First-principles data

When the reaction Al(CF3COO)2* + F* + CF3COOH(g) → Al(CF3COO)3* + HF(g) at the added Al atom (originally bonded to 5 F) on α-AlF3(01-12) with one added AlF3 unit (1.92 nm² cell) is calculated with HSE06-D3(BJ)//r2SCAN+rVV10 (remark: not checked against measurements; a state may be metastable), the energy change on ligand uptake is 0.15 eV. We ran RPBE//r2SCAN+rVV10 on the reaction Hf(OiPr)3* + F* + iPrOH(g) → Hf(OiPr)4* + HF(g) at a top Hf atom (originally bonded to 6 F) on (100) facet of HfF4 (surface unit cell of 1.52 nm²) (remark: not checked against measurements; a state may be metastable) and found that its energy change on ligand uptake is -0.22 eV. When the reaction ZrI3* + F* + HI(g) → ZrI4* + HF(g) at a top Zr atom (originally bonded to 6 F) on amorphous ZrF4 (1.39 nm² cell) is calculated with rev-vdW-DF2//r2SCAN+rVV10 (remark: not checked against measurements; one site of one small amorphous model), the energy change on ligand uptake is 0.39 eV.